Formula	Case	Theory	Mean tensile surface stress (τ_11 + τ_22)/2 [N/m]
Bi2Te3-type In₂Te₃(11-26) slab	Te termination above In and Te	r2SCAN+rVV10	0.4